Task: estimate the r²SCAN result for SrAuInO4 in Pnna.
Answer: ΔH_f -1.69 eV atom⁻¹

Task: estimate the r²SCAN result for Nb2ZrO5 in I-4m2.
Answer: ΔH_f -2.93 eV atom⁻¹

Task: estimate the r²SCAN result for CaTa2Ni4 in I4/mmm.
Answer: ΔH_f -0.04 eV atom⁻¹

Task: estimate the r2SCAN+rVV10 result for Fe2ZnBi2O7 in P2_1.
Answer: ΔH_f -1.47 eV atom⁻¹